Calculated properties

- β-Si₃N₄(0001) with 6.0 OH/nm² and 6.0 NH/nm², RuO4 adsorbed, 1.50 nm² of surface per supercell: r2SCAN+rVV10 (remark: the slab has a lower form) shortest distance from the molecule's Ru to the surface's O 3.20 Å, net Bader charge of the adsorbed molecule -0.02 e